## Co4GaAl2Sn (Pmmm, no. 47)
DFT (LDA) results
D(E) averaged from about 0.4 eV below to about 0.4 eV above EF: 0.585 states/eV per atom
spin polarization ratio near the Fermi energy: 12.00 %
maximum spin magnetic moment on a single atom: 0.609 μB